vdW-DF2 predicts that tBuNH2 adsorbed on Ir(111), with a quarter layer of O in fcc hollows (2×2) (intact molecule, surface coverage 0.98 nm^-2) has a shortest N(adsorbate)-Ir(surface) bond length of 2.32 Å.